Computed values

compound, functional, remark, result
amorphous titanium magnesium oxide (Ti0.88Mg0.12O1.88), r²SCAN, a learned potential made the glass, static relative permittivity εr 28.9
"Ta-Si-Pt glass (16 at.% Si and 13 at.% Pt, balance Ta)", r²SCAN, a learned potential made the glass, ρ 15.27 g/cm3; ⟨CN⟩ 12.4; average bond length 2.904 angstrom; formation energy per atom -0.251 eV per atom
amorphous Ge18Si16Sn6Te60, r²SCAN+rVV10, a learned potential made the glass, ρ 4.979 g/cm3; modulus of elasticity 21.4 GPa; ⟨CN⟩ 2.76; average bond length 2.652 angstrom; formation energy per atom 0.00861 eV per atom
amorphous In65W18Ge11Si6 oxide, r²SCAN+rVV10, a learned potential made the glass, ρ 6.300 g/cm3; modulus of elasticity 76.1 GPa; avg. CN of cations 5.28; average bond length 2.035 angstrom; formation energy per atom -1.97 eV per atom
amorphous Sn80Si12Al8 oxide, r²SCAN with HSE06's shift, a learned potential made the glass, calculated Tauc optical gap 2.53 eV; optical constant n at 633 nm 1.998
amorphous Hf75Zr19Al6 oxide, r²SCAN with HSE06's shift, a learned potential made the glass, calculated Tauc optical gap 5.33 eV; optical constant n at 633 nm 2.104
amorphous niobium titanium oxide (Ti/(Nb+Ti) = 0.37), r²SCAN, a learned potential made the glass, static relative permittivity εr 26.3
"amorphous aluminum magnesium silicon oxide (Mg/(Al+Mg+Si) = 0.23, Si/(Al+Mg+Si) = 0.23)", r²SCAN, a learned potential made the glass, static relative permittivity εr 7.54
amorphous Ge39Ta26Te35 oxide, r²SCAN+rVV10, a learned potential made the glass, ρ 5.475 g/cm3; modulus of elasticity 60.6 GPa; avg. CN of cations 4.50; average bond length 1.881 angstrom; formation energy per atom -1.87 eV per atom
amorphous Zn50Ga41Hf9 oxide, r²SCAN, a learned potential made the glass, static relative permittivity εr 13.4
"amorphous Se-Sb-Ge (22 at.% Sb and 13 at.% Ge, balance Se)", r²SCAN, a learned potential made the glass, static relative permittivity εr 16.0
amorphous hafnium yttrium oxide (Hf0.81Y0.19O1.905), r²SCAN+rVV10, a learned potential made the glass, ρ 8.682 g/cm3; modulus of elasticity 142 GPa; avg. CN of cations 6.45; average bond length 2.146 angstrom; formation energy per atom -3.76 eV per atom
amorphous aluminum strontium oxide (Al0.88Sr0.12O1.44), r²SCAN, a learned potential made the glass, static relative permittivity εr 9.26
"amorphous Te-S-Ge (37 at.% S and 19 at.% Ge, balance Te)", r²SCAN with HSE06's shift, a learned potential made the glass, optical constant n at 1550 nm 3.234
amorphous Al50Si41La9 oxide, a learned potential, -, ρ 2.937 g/cm3; atomic density 73.87 atoms/nm³; cation coordination number (average) 4.412
amorphous ITO (In:Sn = 77:23), r²SCAN+rVV10, a learned potential made the glass, ρ 6.800 g/cm3; modulus of elasticity 112 GPa; avg. CN of cations 5.69; average bond length 2.134 angstrom; formation energy per atom -1.78 eV per atom